We ran r2SCAN on Bi at the Sr position in BaSr₂Sc₂O₆ in I4/mmm (1 in every 6 substituted) (remark: doubtful) and found that its total spin magnetic moment of the cell is 0.125 Bohr magnetons and its maximum site-projected spin moment is 0.004 Bohr magnetons.
We ran r2SCAN+SOC on HfTi2Se in Cmcm and found that its calculated E_gap is 0.00 eV.